[HSE] γ-GeSi2N4: computed minimum direct energy gap = 4.75 eV
[r²SCAN] Nb2HfO5 in P-1: ΔEf = -2.96 eV atom⁻¹
[r²SCAN] MnGe in P213: ΔEf = -0.07 eV atom⁻¹
[r²SCAN] Nb2Cr4C3 in P4/mmm: ΔEf = -0.21 eV atom⁻¹
[r²SCAN+rVV10] Co2MnO6H in Cm: highest magnetic moment on any atom = 2.37 μ_B, μ_0M_s = 0.00 T, energy advantage of parallel spin alignment over the best alternative arrangement = -8 meV per magnetic atom
[r²SCAN] CuPdMo2 in Pmma: volume per atom = 14.5 Å³ per atom
[r²SCAN] Fe9Ge in C2, (20-1) surface: surface energy γ = 2.05 J/m2
[r²SCAN] TaFeSi in Ama2: bulk elastic modulus = 233 GPa
[r²SCAN] ZnLu2O4 in Imm2: magnetic moment = 0.00 μ_B/atom
[r²SCAN] Ir2Si3 in Pnma: magnetic moment = 0.00 μ_B/atom
[r²SCAN+rVV10] Pt2TeSe4 in P21/m: magnetic moment = 0.00 μ_B/atom
[r²SCAN+rVV10] BiTeS4 in P1: volume per atom = 27.1 Å³ per atom
[r²SCAN+rVV10] MnAg4SO3 in P-3m1: ΔEf = -0.61 eV atom⁻¹
[r²SCAN] Mn12Nb2Ti3Lu in Cm: ΔEf = -0.04 eV atom⁻¹
[r²SCAN+rVV10] WNbS5 in P21: density ρ = 5.36 g cm⁻³, energy relative to competing phases = 45 meV per atom, cohesion energy = 5.27 eV atom⁻¹
[r²SCAN] NaFeSe2 in P3m1: density ρ = 4.06 g cm⁻³, energy relative to competing phases = 155 meV per atom, cohesion energy = 3.33 eV atom⁻¹
[r²SCAN+rVV10] Ge2Te in Pmma: density ρ = 5.43 g cm⁻³, energy relative to competing phases = 46 meV per atom, cohesion energy = 3.54 eV atom⁻¹, electronic DOS g(EF) = 0.11 per eV per atom
[r²SCAN+rVV10] suredaite (SnPbS3): density ρ = 5.96 g cm⁻³, energy relative to competing phases = -17 meV per atom, cohesion energy = 3.76 eV atom⁻¹; vs experimental value: density 5.96 g/cm³ (orthorhombic)
[r²SCAN] Fe4ZrSi2 in Pnnm: density ρ = 6.55 g cm⁻³, energy relative to competing phases = 19 meV per atom, cohesion energy = 5.22 eV atom⁻¹, electronic DOS g(EF) = 0.53 per eV per atom; vs experimental value: Fe4ZrSi2 (P42/mnm): density 6.63 g/cm³
[r²SCAN+rVV10] In3BiTe6 in P21/m: volume per atom = 35.3 Å³ per atom
[r²SCAN+rVV10] C16TeS2 in P-1: density ρ = 2.76 g cm⁻³, energy relative to competing phases = 19 meV per atom, cohesion energy = 6.93 eV atom⁻¹, electronic DOS g(EF) = 0.02 per eV per atom
[the RPA on formation and cohesion (on r²SCAN's orbitals)] Sr3As2O8 in R-3m (remark: from grey As): RPA energy of formation ΔEf = -2.61 eV atom⁻¹; vs experimental value: formation enthalpy -800.7 kcal/mol (single crystal, 298 K)
[r²SCAN] Ti9N in R-3m: density ρ = 4.66 g cm⁻³, energy relative to competing phases = 46 meV per atom, cohesion energy = 5.09 eV atom⁻¹, electronic DOS g(EF) = 0.98 per eV per atom
[r²SCAN] OsVSi in Pnma: ΔEf = -0.47 eV atom⁻¹